| Formula | Case | Theory | Remark | net Cu deposition per ALD cycle at 100 °C [atoms/nm²] | net Cu deposition per ALD cycle at 200 °C [atoms/nm²] | net Cu deposition per ALD cycle at 300 °C [atoms/nm²] |
|---|---|---|---|---|---|---|
| thermal ALD of Cu on Cu(111) from [Cu(iPr-amd)]2, then Zn(C2H5)2 | doses: 10 Pa for 2 s then 100 Pa for 10 s, with 5 s purges, iPr-amd: N,N'-diisopropylacetamidinate | a mean-field microkinetic model on optB88-vdW//rev-vdW-DF2 (worse than guessing on published processes) | this model missed its lab check; the precursor already loosens a ligand as it lands; the model has no sink for the precursor's carbon, so any that stays limits growth; unlimited, CVD-like growth from an endless supply of gas | 22 | 440 | 8400 |